Computed values

SrAg2SiSeS3 (space group P1); r2SCAN (remark: signs depend on the cell's orientation); second harmonic generation (SHG) coefficient d11 -6.68 pm/V; second harmonic generation (SHG) coefficient d22 -5.06 pm/V; second harmonic generation (SHG) coefficient d23 2.55 pm/V; second harmonic generation (SHG) coefficient d33 -1.71 pm/V; second harmonic generation (SHG) coefficient d16 -1.70 pm/V; second harmonic generation (SHG) coefficient d13 1.46 pm/V
BiPdSbO₆ (space group P312); r2SCAN (remark: signs depend on the cell's orientation); second harmonic generation (SHG) coefficient d22 25.4 pm/V
SrGeO3 (space group P212121); r2SCAN (remark: signs depend on the cell's orientation); second harmonic generation (SHG) coefficient d14 -0.38 pm/V
Zn₂SnSiN₄ (space group Pmn2₁); r2SCAN (remark: signs depend on the cell's orientation); second harmonic generation (SHG) coefficient d33 4.36 pm/V; second harmonic generation (SHG) coefficient d31 -0.26 pm/V; second harmonic generation (SHG) coefficient d32 -0.09 pm/V